{"compound": "Cs₄Au₃", "space_group": "I4̄3d", "method": "r2SCAN", "average QTAIM atomic volume of Cs [Å³]": 40.9, "average QTAIM atomic volume of Au [Å³]": 50.6}
{"compound": "NaBaP₃O₉·3H₂O", "space_group": "P1̄", "method": "r2SCAN", "average QTAIM atomic volume of Na [Å³]": 8.7, "average QTAIM atomic volume of Ba [Å³]": 24.1, "average QTAIM atomic volume of H [Å³]": 2.2, "average QTAIM atomic volume of P [Å³]": 3.0, "average QTAIM atomic volume of O [Å³]": 17.5}
{"compound": "PdAu₄", "space_group": "C2/m", "method": "r2SCAN", "average QTAIM atomic volume of Pd [Å³]": 15.5, "average QTAIM atomic volume of Au [Å³]": 17.5}
{"compound": "BaLaAuSeS₂", "space_group": "Cmcm", "method": "r2SCAN+rVV10", "average QTAIM atomic volume of Ba [Å³]": 26.9, "average QTAIM atomic volume of La [Å³]": 20.7, "average QTAIM atomic volume of Au [Å³]": 23.2, "average QTAIM atomic volume of Se [Å³]": 29.5, "average QTAIM atomic volume of S [Å³]": 30.5}